Task: estimate the HSE06-D3(BJ)//r²SCAN+rVV10 result for the reaction Zr* + 4 F* + 2 HI(g) → Zr vacancy + ZrF2I2(g) + 2 HF(g) at a top Zr atom (originally bonded to 6 F) on β-phase ZrF4(100) (1.54 nm² supercell) (remark: r2SCAN+rVV10 missed its lab check on which materials etch).
Answer: overall reaction energy per atom removed 3.54 eV

Task: estimate the ωB97M-V//r²SCAN+rVV10 result for the reaction La* + 3 F* + 3 Sn(acac)2(g) → La vacancy + La(acac)3(g) + 3 SnF(acac)(g) at a top La atom (originally bonded to 9 F) on (0001)-oriented LaF3 surface (1.33 nm² supercell) (remark: r2SCAN+rVV10 missed its lab check on which materials etch).
Answer: overall reaction energy per atom removed 5.08 eV

Task: estimate the HSE06-D3(BJ)//r²SCAN+rVV10 result for the reaction Zr* + 4 F* + Zn(C2H5)2(g) → Zr vacancy + ZrF3(C2H5)(g) + ZnF(C2H5)(g) at a top Zr atom (originally bonded to already come out onto the surface, 6.4 Å from its site, and has 6 F) on fluorinated monoclinic ZrO2(-111), with 18.0 F per nm² (in a rebuilt form of the surface, 1.33 nm² cell) (remark: r2SCAN+rVV10 missed its lab check on which materials etch; the surface has many rebuilt forms, and lower ones may exist; the surface is metastable, as it has a lower form).
Answer: overall reaction energy per atom removed 3.57 eV

Q: What does rev-vdW-DF2//r²SCAN+rVV10 give for the reaction Al* + 3 F* + CH4(g) → Al vacancy + AlF2(CH3)(g) + HF(g) at a top Al atom (originally bonded to 2 O and 2 F) on amorphous Al2O3 with 7.2 F/nm² (1.11 nm² supercell) (remark: r2SCAN+rVV10 missed its lab check on which materials etch; one patch of a glass that a learned potential made; the surface is metastable, as it has a lower form)?
A: The overall reaction energy per atom removed is 4.43 eV.

Task: estimate the RPBE//r²SCAN+rVV10 result for the reaction Zr* + 4 F* + CH4(g) → Zr vacancy + ZrF3(CH3)(g) + HF(g) at a top Zr atom (originally bonded to 6 F) on β-phase ZrF4(100) (1.54 nm² supercell) (remark: r2SCAN+rVV10 missed its lab check on which materials etch).
Answer: overall reaction energy per atom removed 2.97 eV

Q: What does RPBE//r²SCAN+rVV10 give for the reaction Al* + 3 F* + Sn(acac)2(g) → Al vacancy + AlF2(acac)(g) + SnF(acac)(g) at a top Al atom (originally bonded to 5 F) on (11-20) facet of α-AlF3 (1.39 nm² supercell) (remark: r2SCAN+rVV10 missed its lab check on which materials etch)?
A: The overall reaction energy per atom removed is 0.78 eV.

Task: estimate the RPBE//r²SCAN+rVV10 result for the etch reaction MgF2(s) + CH4(g) → MgF(CH3)(g) + HF(g) of MgF2 (bulk) (P42/mnm) (remark: only r2SCAN+rVV10 has a lab check's verdict).
Answer: overall reaction energy per atom removed 4.96 eV

Q: What does ωB97M-V//r²SCAN+rVV10 give for the reaction Li* + F* + SiH4(g) → Li vacancy + LiH(g) + SiH3F(g) at a top Li atom (originally bonded to 5 F) on (100)-oriented LiF surface (1.18 nm² supercell) (remark: r2SCAN+rVV10 missed its lab check on which materials etch)?
A: The overall reaction energy per atom removed is 4.99 eV.